Task: estimate the r2SCAN+rVV10 result for AlO(NO3) (space group P63).
Answer: E_form -1.46 eV/atom